First-principles data

Calculations on BiGaO3 in R3c, #161 with r²SCANh yield a mean atomic volume of 12.1 Å3/atom. Calculations on SrNi3Ge2 in P63/mmc with r²SCAN yield a B0 of 101 GPa. With r²SCAN, we obtain for Sr2CuGa3 in P6/mmm, #191 a B0 of 48 GPa. With r²SCAN, we obtain for LuMn6AlGe5 in P-6m2, #187 a crystal density of 7.61 g/cm³, an energy above the convex hull of competing phases of 50 meV/atom, a cohesive energy of 3.86 eV atom⁻¹ and a DOS at EF of 0.44 per eV per atom.